First-principles data

| Crystal | Space group | Functional | Remark | Result |
|---|---|---|---|---|
| Bi2Au2Ba | #11 | DFT-r2SCAN | - | enthalpy of formation -0.57 eV per atom |
| MgY3O(110) slab | #221 | r²SCAN+rVV10 | - | surface energy σ 1.45 J/m² |
| Ta2SrBa3O9(10-13) slab | #176 | DFT-r2SCAN | may be polar | surface energy σ 1.02 J/m² |
| Ag5Mg2Li2(10-2) slab | #2 | DFT-r2SCAN | - | work function Φ 3.93 eV |